Simulation summary

At the PBEsol on HSE06 geometries level, a nitrogen-on-oxygen substitution neighboring a sodium-on-magnesium substitution in MgO (charge 0, spin 1, about C2v symmetry, nucleus: Mg with 5 O at 2.02 to 2.12 Å and 1 N at 2.22 Å, 2.22 Å from the atom with the most spin, mean of 4 alike) (remark: the isotropic part lacks core polarization) shows an isotropic ²⁵Mg hyperfine coupling a of 1.69 MHz and an axial ²⁵Mg hyperfine coupling b (A∥ = a + 2b) of -0.41 MHz.